{"formula": "Sn2NbTe4", "sg": "C2/m, No. 12", "xc": "r²SCAN", "mean distance from the Sn site to its 9 nearest neighbours [Å]": 3.415}